Calculated properties

We ran r²SCAN on the monoclinic Sr₂N₂Cl (010) surface [No. 15] (8.1 Å thick film) and found that its nearest-neighbor distance averaged over all atoms is 2.090 angstrom, its distance between the top and bottom atomic planes of the slab is 6.903 angstrom and its separation of the closest pair of atoms is 1.254 angstrom. When rhombohedral BaVO₃ [No. 166] is calculated with r2SCAN+D3(BJ), the electronic density of states near the Fermi level (within about 0.4 eV) is 0.352 states/eV per atom, the spin polarization near the Fermi level is 93.58 % and the max. atomic spin moment ms is 0.941 Bohr magnetons. We ran r2SCAN+D3(BJ)-ATM on the neutral N vacancy (site 2 of 4) in monoclinic ordered In₀.₅Ga₀.₅N [No. 9] (pure-element reservoirs, 32-atom supercell) and found that its energy of formation is 3.2 eV. When BaAu3Si [I4mm] is calculated with r2SCAN+SOC, the electronic density of states near the Fermi level (within about 0.2 eV) is 0.398 states/eV per atom. We ran LDA on rhombohedral PtNi₃GeSi₃ [No. 146] and found that its electronic density of states near the Fermi level (within about 0.4 eV) is 0.403 states/eV per atom. When the neutral Bi vacancy (site 1 of 3) in tetragonal La₂RhAgBi₄ [No. 115] (32-atom simulation cell) is calculated with r²SCAN (remark: doubtful: the cell's symmetry or starting geometry may have kept it from a lower structure), the average nearest-neighbor outward relaxation at the defect site is 0.004 angstrom and the largest host-atom relaxation distance is 0.052 angstrom. We ran BEEF-vdW on a Ga atom occupying a Fe lattice site in tetragonal FeCo₂Ni [No. 123] (on 1 of 8 sublattice sites) (remark: doubtful: it includes the strain energy of another functional's geometry) and found that its substitutional energy is -0.3 eV. When an In atom occupying a Zn lattice site (site 5 of 5) in rhombohedral Mg₂Zn₅S₆Se [No. 160] (on 1 of 15 sublattice sites) is calculated with r2SCAN+D3(BJ) (remark: doubtful: it includes the strain energy of another functional's geometry), the substitutional energy is 1.8 eV. When the neutral S vacancy (next to 2 Sb and 1 Y) in monoclinic K₂YSbS₄ [No. 10] (32-atom simulation cell) is calculated with HSE06, the calculated width of the largest electronic gap close to EF is 1.584 eV and the calculated energy of the lowest unoccupied state relative to the highest occupied state is 1.584 eV. When MnFePtNi9 [Amm2] is calculated with r²SCAN, the average distance from Mn to its 12 nearest neighbors is 2.521 angstrom. We ran PBEsol on the monoclinic Hf₃Ni₂Si₄ (110) surface [No. 12] (10.7 Å thick film) and found that its electronic density of states near the Fermi level (within about 0.2 eV) is 0.379 states/eV per atom. We ran PET-OMat-S (machine-learned potential) on Hf3ZnGa3 [C2/m] and found that its volume per atom is 18 Å³/atom. We ran evGW@r2SCAN on a neutral H interstitial defect in trigonal TlGeSbBr₆ [No. 149] (27-atom simulation cell) and found that its calculated width of the largest electronic gap close to EF is 3.578 eV and its calculated energy of the lowest unoccupied state relative to the highest occupied state is 3.578 eV. When tetragonal HfTi₅Ni₄Zn₂ [No. 139] is calculated with r²SCAN (remark: doubtful: the cell and its end members may not have kept one structure), the excess enthalpy over a mechanical mixture of P4/mmm Ti₃Ni₂Zn and P4/mmm Hf₃Ni₂Zn is -10.25 meV/atom. When a Mn atom occupying a Cr lattice site in full-Heusler CrCo₂Ga (on 1 of 8 sublattice sites) is calculated with PET-OMat-S (machine-learned potential), the substitutional energy is -0.5 eV. We ran r²SCAN on neutral antisite Hf on the Co sublattice in tetragonal Hf₅Co₂Au [No. 140] (pure-element reservoirs, 32-atom supercell) and found that its energy of formation is 2.2 eV.